B3LYP-D4/C-PCM predicts that INT1 of Br2 oxidation of the Cd-Se bond in the CdSe cluster model Cd(OH)(H2O)2-SeH in water (3 further explicit waters, etchant at 1 mol/L, multistep oxidation; at this point: with the bond whole and no new group other than water on the metal) (remark: a structure keeps a stray imaginary mode) has a d(Cd–Se) for the bond to the leaving group of 2.836 Å.